Computed values

| Compound | Space group | Case | Method | Electric quadrupole splitting at the iridium nucleus [mm/s] | EFG tensor eigenvalue Vzz for Ir [×10²¹ V/m²] | Iridium electric field gradient (EFG) asymmetry parameter |
|---|---|---|---|---|---|---|
| IrTi3 | Fm-3m | 193Ir nuclear gamma resonance (NGR) spectrum | r²SCAN | -0.16 | -1.02 | 0.00 |
| IrMo5Ta6 | Immm | 193Ir nuclear gamma resonance (NGR) spectrum | r²SCAN | 0.41 | 2.68 | 0.03 |